According to LAK, tetragonal BiSr8Sb5 (I-4) has a density of states N(E) averaged over approximately EF ± 0.4 eV of 0.716 states/eV per atom.

At the r²SCAN+D3(BJ) level, Te substituting for P in Sc2HfP2 (P4/mbm) (1 in 16) shows a density of states N(E) averaged over approximately EF ± 0.4 eV of 0.637 states/eV per atom.

At the r²SCAN level, an Ag-for-Mg substitution (AgMg) (10-fold site) in monoclinic Al3Mg9Ba (C2/m) (sublattice concentration 1/36) (remark: doubtful) shows a density of states N(E) averaged over approximately EF ± 0.4 eV of 0.386 states/eV per atom.

According to GGA-PBEsol, orthorhombic Al2Cu2Pt3Pd (Fmm2) has a density of states N(E) averaged over approximately EF ± 0.4 eV of 0.244 states/eV per atom, a polycrystalline shear modulus in the Voigt-Reuss-Hill approximation of 80.74 GPa, a modulus of elasticity (Hill average) of 214.7 GPa, a maximum zone-centre phonon frequency ω_max of the modelled cell of 350.4 cm^-1, a ΔH_mix relative to Pt2CuAl (Pmmm) and Pd2CuAl (Pmmm) of -4.818 meV per atom and a ν_VRH of 0.330.

At the GGA-PBEsol level, a neutral Ti-on-Ir antisite defect (TiIr) in trigonal IrTiSi (P31m) (27-atom simulation cell) (remark: doubtful: the average over energy may be far from the value at the Fermi level itself, and can even change the other way) shows a density of states N(E) averaged over approximately EF ± 0.4 eV of 0.630 states/eV per atom.

At the GGA-PBEsol level, tetragonal Rh3Ti2Mg (P4/mmm) shows a density of states N(E) averaged over approximately EF ± 0.4 eV of 0.765 states/eV per atom.

According to r²SCAN, rhombohedral Y2PTe (R-3m) has a density of states N(E) averaged over approximately EF ± 0.4 eV of 0.352 states/eV per atom.

At the optB86b-vdW level, a neutral Ti vacancy (VTi) in orthorhombic Al4Co2TaTi (Pmm2) (32-atom simulation cell) shows a density of states N(E) averaged over approximately EF ± 0.4 eV of 0.620 states/eV per atom.